First-principles data

Compound & System & Method & Remark & Pristine-wall migration barrier for the same area of wall [eV] \\
\hline
substitutional N on the O site at the (101)-oriented head-to-tail 90° domain wall of tetragonal PbTiO$_3$ & -1 charge state, defect on the (0.5, 0.5, 0) site of the nonpolar parent phase's unit cell, one defect for every 89 Å² of wall & r2SCAN on r2SCAN+rVV10 geometries & not checked against measurements; a lower bound & 0.047 \\
Ti_Al substitutional defect at the 180° DW on (10$\bar{1}$0) in wz-AlN & IDB*-type inversion domain wall (zigzag), defect in the +1 charge state, areal defect density 1/185 Å⁻², flat-wall migration & HSE06 on r2SCAN+rVV10 geometries & not checked against measurements & 5.947 \\
Mn_Ti–V_O defect complex at the 180° (100) domain wall in tetragonal BaTiO$_3$ & ab plane clamped to a SrTiO$_3$ substrate, net defect charge 0, positions (0.5, 0.5, 0.5) and (0.5, 0.5, 0) in the non-polar parent unit cell, 65 Å² of wall per defect pair, wall kept flat as it moves & r2SCAN+rVV10 & not checked against measurements & 0.321 \\
Y in place of Hf at the 180° domain wall on (010) in polar orthorhombic (Pca21) HfO2 & with the tetragonal pattern kept and the polar layers in register, at -2% biaxial strain across the polar axis, charge -1, defect at (0, 0, 0) of the non-polar parent's cell, one defect per 52 Å² of wall, wall moving with oxygen staying in its cation tetrahedron & LDA on r2SCAN+rVV10 geometries & not checked against measurements; may be far too low, as this method favours a form midway through the step & 0.064 \\
substitutional La on the Zr site with a paired O vacancy at the 180° domain boundary on the (100) plane in polar Pca2₁ ZrO$_2$ & opposite tetragonal pattern on the two sides of the wall, polar layers matched, in the +1 charge state, at (0, 0, 0) plus (-0.25, -0.25, 0.25) of the non-polar parent cell, 3-fold O position, 51 Å² wall area per defect, oxygen crosses the cation plane during wall motion & r2SCAN+rVV10 & not checked against measurements & 0.077 \\
Si_Ga substitutional defect at the 180° DW on (11$\bar{2}$0) in wz-GaN & armchair inversion domain boundary, supercell charge +1, wall cross-section 114 Å² per defect, wall advancing without bending & r2SCAN+rVV10 & not checked against measurements & 2.263 \\
Si-for-Hf substitution at the (010)-plane 180° ferroelectric domain wall in o-phase (Pca2_1) HfO$_2$ & tetragonal pattern preserved, polar layers aligned, ε = -2% biaxial ⊥ polar axis, q = 0, site (0, 0, 0) in the non-polar parent cell, 52 Å² of wall per defect, O kept within its cation tetrahedron during wall motion & HSE06 on r2SCAN+rVV10 geometries & not checked against measurements & 0.136 \\
Ta_Hf–N_O pair at the (100) 180° domain wall in Pca2₁ HfO$_2$ & opposite tetragonal pattern on the two sides of the wall, polar layers matched, in the 0 charge state, at (0, 0, 0) plus (0.25, -0.25, 0.25) of the non-polar parent cell, 3-fold O position, 51 Å² wall area per defect, oxygen crosses the cation plane during wall motion & r2SCAN on r2SCAN+rVV10 geometries & not checked against measurements & 0.090 \\